| crystal | system | theory | Cu–I bond length [angstrom] | shortest Cu–OH2 bond length [angstrom] | longest Cu–water bond distance [angstrom] |
|---|---|---|---|---|---|
| [CuI(H₂O)₃]⁰(aq) | distorted tetrahedral, singlet | B3LYP-D4/C-PCM with no outer waters | 2.528 | 2.218 | 2.229 |